Calculated properties

formula	system	method	remark	result
an O vacancy with added 2 H near the interface of amorphous ZrO2 on amorphous Al2O3	0.1 Å into the amorphous Al2O3 from interface 1	r²SCAN	one site in one model; a metastable level in HSE06; the passivant doesn't stay bonded at the defect; the defect moves or rebonds away from this site; a nearby site is lower; a lower state of another sort isn't counted; its depth differs with its charge; the same calculation in HSE06 missed its lab check	E(+3/+2) − E$_V$, with E$_V$ of amorphous ZrO$_2$ 2.15 eV
O vacancy with added N near the amorphous ZrO$_2$/amorphous SiO$_2$ interface	0.3 Å into the amorphous ZrO2 from interface 1	HISS	one site in one model; the same calculation in HSE06 missed its lab check	E(+1/-1) − E$_V$, with E$_V$ of amorphous ZrO$_2$ 2.27 eV